Calculated properties

elementary step MoF* → Mo* + F* on the Si-terminated Mo$_{3}$Si(110) surface bearing 14.8 pre-adsorbed Si per nm², A = 1.35 nm²; rev-vdW-DF2 (remark: this method puts whole depositions too far uphill; the surface itself rearranges; the layer rearranges into a higher form than its reference, and a lower one may exist; an adsorbed state may be short-lived; the layer has a lower arrangement that the search missed); reaction energy (each species adsorbed separately): 0.15 eV
Ni(iPr-amd) adsorbed on Al-terminated NiAl(100), iPr-amd: N,N'-diisopropylacetamidinate; r2SCAN+rVV10//rev-vdW-DF2 (remark: the same calculation in rev-vdW-DF2 missed its lab check); formation energy (against Ni(s), CH4(g), NH3(g) and H2(g)): 4.89 eV
non-crystalline In–Ga–Zn oxide with [In]:[Ga]:[Zn] = 1:3:2, In atom (neighbours O at 2.06, 2.11, 2.12, 2.15 and 2.29 Å; nearest metal Ga at 3.03 Å), quenched structure 6, no defects; r2SCAN ΔSCF (remark: not checked against measurements; a learned potential made the glass); core-level In 3d binding-energy shift (relative to its element's mean in the defect-free film): 0.51 eV
monoclinic ZrO$_{2}$ in P2$_{1}$/c, monoclinic, Sc at the Zr position complexed with Ta at the Zr position, net charge 0 e; r²SCAN (remark: such values missed their lab check); initial-state O 1s binding-energy shift from the perfect crystal (one atom 3.1 Å from the defect's centre, the 3rd highest in value of 3 sorts there): -0.24 eV; initial-state O 1s binding-energy shift from the perfect crystal (one atom 3.1 Å from the defect's centre, the 2nd highest in value of 3 sorts there): 0.19 eV; initial-state O 1s binding-energy shift from the perfect crystal (one atom 3.1 Å from the defect's centre, the highest in value of 3 sorts there): 0.31 eV; initial-state O 1s binding-energy shift from the perfect crystal (one atom 3.2 Å from the defect's centre): -0.18 eV; initial-state O 1s binding-energy shift from the perfect crystal (one atom 3.7 Å from the defect's centre): 0.24 eV; initial-state O 1s binding-energy shift from the perfect crystal (one atom 3.9 Å from the defect's centre): -0.16 eV
surface reaction Ti(N(CH$_{3}$)$_{2}$)Cl$_{2}$(ads) → TiCl$_{2}$(ads) + N(CH$_{3}$)$_{2}$(ads) on Ti$_{5}$Si$_{3}$(0001) with mixed Si/Ti termination; RPBE//rev-vdW-DF2 (remark: the program warned about an electronic state); activation barrier from the adsorbed reactant: 0.56 eV
amorphous In-Ga-Zn oxide (In:Ga:Zn = 1:4:1), O atom (neighbours Ga at 1.80 Å (which has 4 O), Zn at 1.89 Å (4 O), In at 2.19 Å (6 O); 3.69 Å from the defect) at interstitial H (charge -1; as H on metal; nearest metals Zn at 1.7 Å, In at 1.8 Å, Ga at 2.8 Å, Ga at 2.9 Å and Ga at 3.4 Å); LAK on r2SCAN geometries (remark: such values missed their lab check; a learned potential made the glass; usually not the lowest form at this charge); quadrupole coupling C_Q of ¹⁷O: 5.31 MHz; field-gradient asymmetry η: 0.63
zincblende CdTe, P at the Cd position, optimal growth conditions for doping, P at 0 eV and Cd at -1.03 eV on a chemical-potential scale where the pure elements are 0; r2SCAN+rVV10 with HSE06 band edges + a polaron self-interaction correction (remark: not checked against measurements); formation energy with Fermi level at valence band top (charge 0): 2.12 eV
B1 N1 in F$\bar{4}$3m, cubic, Be at the B position complexed with C at the N position, charge state -1, total spin 1/2, approximate point group C3v; HSE06; net spin on all the B atoms: 0.04 electrons; net spin on all the Be atoms: 0.15 electrons; net spin on all the C atoms: 0.56 electrons; net spin on all the N atoms: 0.25 electrons
amorphous SiO$_{2}$ with a surface OH density of 4.1 nm⁻², band of the antisymmetric deformation of CH3 bonded to C (mixed with the antisymmetric deformation of CH3 bonded to N; scissor of CH2 bonded to C and N; 5 modes per cell) at the reacting site before the step (O)2Hf(NEtMe)2* + H2O → (O)2Hf(NEtMe)(OH)* + HNEtMe (earlier: Hf(NEtMe)4 binds at O-H and loses NEtMe as HNEtMe, then the grafted group loses NEtMe as HNEtMe to another O-H), simulation cell of 1.5 nm²; r2SCAN+rVV10 (remark: such values missed their lab check in r2SCAN+rVV10; one small patch, and a learned potential made the glass); harmonic wavenumber (intensity-weighted mean): 1488 cm-1; harmonic wavenumber with D in place of H: 1068 cm-1
B1 MgO, Ni at the Mg position, charge +1, spin 1/2, about D4h symmetry, nucleus: Mg with 6 O at 2.08 to 2.11 Å, 4.23 Å from the atom with the most spin, mean of 2 alike; HSE06 (remark: the isotropic part lacks core polarization); isotropic ²⁵Mg hyperfine coupling a: -1.94 MHz; axial ²⁵Mg hyperfine coupling b (A∥ = a + 2b): -0.32 MHz
gaseous GeClBr, name: bromochlorogermylene; binary-encounter-Bethe (BEB) theory on G0W0 levels//ωB97X-D3(BJ) (remark: not checked against measurements); electron energy at the peak of the ionization cross section: 60 eV
gas-phase dissociative ionization e⁻ + Co(CO)(NO)(CNMe) → Co(CO)(NO)⁺ + CNMe + 2 e⁻, CNMe: methyl isocyanide; CCSD(T)//ωB97X-D3(BJ) (remark: not checked against measurements; some of this molecule's thresholds have a large triples correction); thermochemical threshold energy at 0 K: 9.32 eV
Cl-decorated regular Si-Si bond near the Si(001)/nitrided SiO$_{2}$ interface, at a depth of 1.2 Å in the Si from interface 1; HSE06 (remark: one site in one model; not checked against measurements); binding energy (positive if bound) relative to a free Cl atom (Fermi level at the VBM of Si): 2.03 eV; binding energy (positive if bound) relative to a free Cl atom (Fermi level at mid-gap of Si): 1.58 eV; binding energy (positive if bound) relative to a free Cl atom (Fermi level at the CBM of Si): 2.14 eV
As substituting for Si at the Σ3 (112)[1-10] symmetric tilt grain boundary in diamond-cubic Si, defect charge +1, 1 atom per 1.45 nm² of GB plane; r²SCAN (remark: not checked against measurements; no finite-size charge correction); segregation energy from a substitutional site in bulk Si (negative if bound) (most stable site): -0.18 eV
Rh1 Si1 in Pnma, orthorhombic, V_Rh–P complex, P coordination: 5 Rh + 3 Si, one Si shifted from Si site to Rh site, includes vacancy creation, P source: PH$_{3}$ (H$_{2}$ evolved), reference for removed Rh: pure element; RPBE on rescaled r2SCAN geometries (remark: not checked against measurements); solution energy (without zero-point energy): 3.06 eV; solution energy (with zero-point energy from r2SCAN): 2.90 eV
non-crystalline In–Ga–Zn oxide with [In]:[Ga]:[Zn] = 4:1:1, O atom (bonded to 3 In; 1.81 Å from the defect) at interstitial H (charge -1; as a hydroxyl; nearest metals In at 2.5 Å, In at 2.7 Å, In at 2.8 Å, In at 3.2 Å and In at 3.3 Å); r²SCAN (remark: such values missed their lab check; a learned potential made the glass; metals trap two of the electrons, and in HSE06 such forms are almost never as stable as charge +1; includes a lasting rearrangement of the glass); quadrupole coupling C_Q of ¹⁷O: 4.16 MHz; field-gradient asymmetry η: 0.38